Ru in P6<sub>3</sub>/mmc, #194, ordered alloy with Os substituting for 1 of 16 Ru atoms, charge-neutral Ru<sub>15</sub>Os cell with P-6m2 symmetry | r²SCAN (remark: good to about 1 Å³) | volume change per Os atom (from the pure host): 0.5 Å³